Computed values

compound	space group	case	theory	remark	result
tetragonal Ga₂GeS	I-42d, tetragonal	chlorine on the sulfur site	a hydrogen-like model (on r2SCAN's band mass)	a hydrogen-like estimate	depth of the deepest CTL from the closest band edge (HSE06 hybrid functional) 0.01 eV; Cl donor level below the conduction band minimum (HSE06) 0.01 eV
ZnInAlO4	Cmcm	Sb on Zn's site	the study of a defect in HSE06 (with r2SCAN's lattice and size correction)	-	depth of the deepest CTL from the closest band edge (HSE06 hybrid functional) 1.40 eV
rhombohedral Ba₄ZrO₆	R-3c, rhombohedral	fluorine on the oxygen site	the study of a defect in HSE06 (with r2SCAN's lattice and size correction)	-	depth of the deepest CTL from the closest band edge (HSE06 hybrid functional) 0.35 eV; impurity donor depth below the bottom of the conduction band with the HSE06 hybrid functional 0.35 eV
orthorhombic PbS	Cmcm, orthorhombic	thallium at an interstitial site	the study of a defect in HSE06 (with r2SCAN+rVV10's lattice and size correction)	-	depth of the deepest CTL from the closest band edge (HSE06 hybrid functional) 0.69 eV
scheelite-type YVO₄	-	hydrogen at an interstitial site	the study of a defect in HSE06 (with r2SCAN's lattice and size correction)	-	depth of the deepest CTL from the closest band edge (HSE06 hybrid functional) 1.86 eV; depth of the hydrogen interstitial donor level below the conduction band edge, from HSE06 1.86 eV; HSE06 formation energy of H_i⁺ at the VBM (H₂ gas reference) -1.93 eV
monoclinic WO₃	P2₁/c, monoclinic	aluminum at an interstitial site	the study of a defect in HSE06 (with r2SCAN's lattice and size correction)	-	depth of the deepest CTL from the closest band edge (HSE06 hybrid functional) 0.48 eV
wurtzite GaN	-	tin on the gallium site	a hydrogen-like model (on r2SCAN's band mass)	a hydrogen-like estimate	depth of the deepest CTL from the closest band edge (HSE06 hybrid functional) 0.03 eV; impurity donor depth below the bottom of the conduction band with the HSE06 hybrid functional 0.03 eV
orthorhombic BaBiO(BO₃)	Pnma, orthorhombic	silicon on the boron site	the study of a defect in HSE06 (with r2SCAN+rVV10's lattice and size correction)	-	depth of the deepest CTL from the closest band edge (HSE06 hybrid functional) 2.08 eV; Si donor level below the conduction band minimum (HSE06) 2.08 eV
rhombohedral Bi₂SnS₄	R-3m, rhombohedral	aluminum on the tin site	the study of a defect in HSE06 (with r2SCAN+rVV10's lattice and size correction)	-	depth of the deepest CTL from the closest band edge (HSE06 hybrid functional) 0.39 eV
TiO₂-II	-	zirconium at an interstitial site	the study of a defect in HSE06 (with r2SCAN's lattice and size correction)	-	depth of the deepest CTL from the closest band edge (HSE06 hybrid functional) 0.91 eV
tetragonal SrWO₄	-	lanthanum on the strontium site	the study of a defect in HSE06 (with r2SCAN+rVV10's lattice and size correction)	-	depth of the deepest CTL from the closest band edge (HSE06 hybrid functional) 0.95 eV; impurity donor depth below the bottom of the conduction band with the HSE06 hybrid functional 0.95 eV
monoclinic Ba₂Ti₃O₈	C2/m, monoclinic	iodine on the titanium site	the study of a defect in HSE06 (with r2SCAN's lattice and size correction)	-	depth of the deepest CTL from the closest band edge (HSE06 hybrid functional) 1.70 eV
monoclinic Ag₂Zn₃F₈	C2/m, monoclinic	gallium on the zinc site	a hydrogen-like model (on r2SCAN's band mass)	a hydrogen-like estimate	depth of the deepest CTL from the closest band edge (HSE06 hybrid functional) 0.12 eV; impurity donor depth below the bottom of the conduction band with the HSE06 hybrid functional 0.12 eV
Sc2Te3	Fddd	interstitial Sc	the study of a defect in HSE06 (with r2SCAN+rVV10's lattice and size correction)	-	depth of the deepest CTL from the closest band edge (HSE06 hybrid functional) 0.09 eV
triclinic Rb₂U₃O₈(TeO₃)₂	P-1, triclinic	fluorine on the oxygen site	the study of a defect in HSE06 (on r2SCAN's structures)	-	depth of the deepest CTL from the closest band edge (HSE06 hybrid functional) 0.55 eV; impurity donor depth below the bottom of the conduction band with the HSE06 hybrid functional 0.55 eV
tetragonal Cd₂OS	I-42d, tetragonal	indium on the cadmium site	a hydrogen-like model (on r2SCAN's band mass)	a hydrogen-like estimate	depth of the deepest CTL from the closest band edge (HSE06 hybrid functional) 0.01 eV; In donor level below the conduction band minimum (HSE06) 0.01 eV